First-principles data

Q: What does MACE-MPA-0 (machine-learned potential) give for Ni$_{2}$Sc$_{2}$Si(010) [C2/c] (10.0 Å film)?
A: The E$_{surf}$ is 1.57 J/m^2.